First-principles data

SrBeSbH (space group P3m1), Sn<sub>Sb</sub> defect, site fraction 1/9 by r2SCAN meta-GGA => net spin moment of the cell 1 μB, largest spin moment on one atom 0.200 μB